Q: What does SevenNet-0 (machine-learned potential) give for SrAl₂ (#74)?
A: The V/N is 25.2 A^3/atom.

Task: estimate the OFR2 result for CrMn₂Pd (#225) (remark: doubtful).
Answer: theoretical energy gap 0.00 eV

Q: What does PBEsol give for RhP2 (P21/c) (on the lattice of AgP2)?
A: The density of states within about 0.4 eV of the Fermi energy is 0.641 states/eV per atom.

Task: estimate the PET-MAD-S 1.6 (machine-learned potential) result for Ta₂MoLi (#123).
Answer: shear modulus (VRH average) 55.67 GPa, E_Hill 148.0 GPa, elastic stiffness coefficient c11 237.2 GPa, elastic stiffness coefficient c12 144.6 GPa, elastic stiffness coefficient c13 91.34 GPa and elastic stiffness coefficient c33 192.9 GPa

Task: estimate the r2SCAN+rVV10 result for ZrNbSe4 (P2/m).
Answer: density of states within about 0.4 eV of the Fermi energy 0.442 states/eV per atom

Task: estimate the r2SCAN result for Cu₆As₂O₆SeS (#146) (remark: without LO-TO splitting).
Answer: top zone-centre optical mode 1065 cm⁻¹

Q: What does HSE06 give for Ta₂Pb₂CGe₃ (#25)?
A: The theoretical energy gap is 0.00 eV.

Task: estimate the PBEsol result for PbGeP₂ (#122).
Answer: density of states within about 0.4 eV of the Fermi energy 0.113 states/eV per atom and Γ-point frequency of the computational cell's topmost phonon branch 372.9 cm⁻¹